DFT results

cubic perovskite barium bismuthate by rSCAN → density of states within about 0.2 eV of the Fermi energy 0.151 states/eV per atom
Fe-Al compound Fe5Al3 (Cmmm) by HISS (remark: doubtful: the cells may be in different spin or electronic states, so their differences needn't come from the stated change) → density of states within about 0.2 eV of the Fermi energy 0.225 states/eV per atom, spin polarisation of the electronic states near the Fermi level 0.97 %, highest spin magnetic moment among all atomic sites 3.039 μ_B
Cu-Ag-Sn compound Cu3Ag2Sn (Amm2) by r²SCAN → density of states within about 0.2 eV of the Fermi energy 0.289 states/eV per atom
L10 NiFe (P4/mmm), +2.25% uniaxial strain along [110] by r²SCAN → density of states within about 0.2 eV of the Fermi energy 0.611 states/eV per atom, mean Fermi speed 5.264 10⁵ m/s, spin polarisation of the electronic states near the Fermi level -55.91 %, highest spin magnetic moment among all atomic sites 2.956 μ_B [lab value: unstrained Fe0.5Ni0.5 (alloy, Fm-3m): ordered moment = 2.54 μB (single crystal, for Fe, 300 K, disordered, neutron scattering)]